DFT results

Calculations on PtPd3Se8 (space group #148) with r²SCAN yield a density of states within about 0.4 eV of the Fermi level of 0.560 states/eV per atom.

Calculations on the (001) surface of TaNb2C3 (space group Immm) (4.8 Å film) with PBE yield a surface energy of 3.10 J/m².

With r²SCAN, we obtain for Zr_{Ti} in TiHfGe2Si2 (space group #22) (1 out of 6) a density of states within about 0.4 eV of the Fermi level of 0.324 states/eV per atom.

With PBEsol, we obtain for RhLaGe3 (space group #107) a density of states within about 0.2 eV of the Fermi level of 0.330 states/eV per atom.